Simulation summary

1. cubic ZnSe (space group F-43m, cubic), γ-line for a rigid shift of 1/2[1-10] on the (111) plane, shuffle-type slip, interplanar direction extended by 3%, energy counted with the work against the fixed normal stress: r2SCAN length of the slip vector, b 4.007 Å
2. cubic InAs (space group F-43m, cubic), γ-line for a rigid shift of 1/6[11-2] on the (111) plane, cut through the narrowly spaced double layer, i.e. the glide set: r2SCAN length of the slip vector, b 2.494 Å
3. hexagonal ZnO (space group P6_3mc, hexagonal), γ-line for a rigid shift of 1/3[1-100] on the (0001) plane, glide set, n = 10×10²⁰ cm⁻³: r2SCAN length of the slip vector, b 1.868 Å
4. hexagonal Ti2AlC (space group P6_3/mmc, hexagonal), γ-line for a rigid shift of 1/3[2-1-10] on the (01-10) plane, cut between adjacent atomic planes with a spacing of 0.88 Å: r2SCAN length of the slip vector, b 3.055 Å
5. orthorhombic PdGe (space group Pnma, orthorhombic), glide by [100] on the (010) slip plane, slip between adjacent atomic layers 1.78 Å apart, cell setting with b < a < c: r2SCAN length of the slip vector, b 5.767 Å
6. hexagonal Re (space group P6_3/mmc, hexagonal), γ-line for a rigid shift of 1/3[-12-10] on the (10-10) plane: r2SCAN length of the slip vector, b 2.759 Å
7. hexagonal Ti (space group P6_3/mmc, hexagonal), γ-line for a rigid shift of 1/3[-12-10] on the (10-10) plane, ε∥ = −2% (biaxial, in-plane, tension positive): r2SCAN length of the slip vector, b 2.877 Å
8. hexagonal Be (space group P6_3/mmc, hexagonal), γ-line for a rigid shift of 1/3[-12-10] on the (10-11) plane: r2SCAN length of the slip vector, b 2.262 Å
9. Si (space group P63/mmc), slip by 1/3[-12-10] on (10-10), between atomic planes 2.21 Å apart: r2SCAN length of the slip vector, b 3.832 Å
10. hexagonal ZnS (space group P6_3mc, hexagonal), γ-line for a rigid shift of 1/3[-12-10] on the (10-10) plane, narrowly spaced planes, interplanar spacing 1.10 Å: r2SCAN length of the slip vector, b 3.807 Å
11. cubic GaSb (space group F-43m, cubic), γ-line for a rigid shift of 1/6[11-2] on the (111) plane, glide set, on the plane adjacent to a pre-existing intrinsic stacking fault, as in twinning: r2SCAN length of the slip vector, b 2.504 Å
12. cubic Pt3Ti (space group Pm-3m, cubic), γ-line for a rigid shift of 1/6[11-2] on the (111) plane, cut between adjacent atomic planes with a spacing of 2.26 Å: r2SCAN length of the slip vector, b 1.601 Å
13. cubic AlSb (space group F-43m, cubic), γ-line for a rigid shift of 1/6[11-2] on the (111) plane, glide set, 3% tensile strain normal to the slip plane, including the work done against the constant normal stress: r2SCAN length of the slip vector, b 2.522 Å
14. cubic CdTe (space group F-43m, cubic), γ-line for a rigid shift of 1/6[11-2] on the (111) plane, cut through the narrowly spaced double layer, i.e. the glide set: r2SCAN length of the slip vector, b 2.677 Å
15. tetragonal MoSi2 (space group I4/mmm, tetragonal), γ-line for a rigid shift of 1/2[1-11] on the (110) plane, interlayer gap 2.33 Å at the cut, pre-stretched by 3% along the slip-plane normal, stress held constant and its work counted: r2SCAN length of the slip vector, b 4.518 Å
16. cubic Ge (space group Fd-3m, cubic), γ-line for a rigid shift of 1/6[11-2] on the (111) plane, glide set, free-hole concentration of 10×10²⁰ cm⁻³: r2SCAN length of the slip vector, b 2.318 Å